compound	case	functional	remark	activation barrier with respect to the separately adsorbed reactants [eV]
reaction HfNCl2* + H* → HfNCl* + HCl* on the Hf/N-terminated HfN(100) surface	-	rev-vdW-DF2	this method missed its lab check; the program warned about an electronic state; freeing the products takes more than this barrier; a much lower path may exist; only an estimate, as no saddle converged; a reactant or product has no intact minimum	3.05
reaction Ru(C6H6)(chd)* + O* → Ru(C6H6)* + cyclo[CH(O)CH2CH2CHCHCH]* on Ru(0001) precovered with 7.5 O per nm²	1.59 nm² cell, chd: 1,3-cyclohexadiene	r²SCAN+rVV10//rev-vdW-DF2	the same calculation in rev-vdW-DF2 missed its lab check on clean surfaces' barriers; only an estimate, as no saddle converged	4.70
reaction W(N(CH3)2)* + O* → W(CH3NCH2)* + OH* on W(110)	-	r²SCAN+rVV10//rev-vdW-DF2	the same calculation in rev-vdW-DF2 missed its lab check	1.71
reaction between adsorbed Al(CH3CH(CH2)CH3)2 and adsorbed TaBr5 yielding Al(CH3CH(CH2)CH3)2Br and TaBr4 adsorbates on aluminum-terminated Al3Ta(110)	-	rev-vdW-DF2	this method missed its lab check; a lower minimum lies just before the saddle; the top lies below the separated reactants or products	-0.08
the reaction Al(CH3)2Cl* + TiF4* → Al(CH3)2ClF* + TiF3* on Al-terminated γ-TiAl(110)	-	r²SCAN+rVV10//rev-vdW-DF2	the same calculation in rev-vdW-DF2 missed its lab check; a much lower path may exist; the slab's lower magnetic state isn't used	1.90
the reaction TiCpCl3* + AlCl2* → TiCpCl2* + AlCl3* on Al-terminated Al3Ti(110)	-	rev-vdW-DF2	this method missed its lab check; the path may rise further; only an estimate, as no saddle converged	0.13
Rh(CH2CHCH2)2 + O → Rh(CH2CHCH2)(CH2CHCH) + OH reaction with all species adsorbed on Rh(211)	-	RPBE//rev-vdW-DF2	-	1.45
surface reaction RhCl(PF3)2(ads) + AlI2(ads) → Rh(PF3)2(ads) + AlClI2(ads) on Al/Rh-terminated RhAl(110)	-	optB88-vdW//rev-vdW-DF2	the same calculation in rev-vdW-DF2 missed its lab check; a pose with a barely broken bond is lower; only an estimate, as no saddle converged; the top lies below the separated reactants or products	-0.41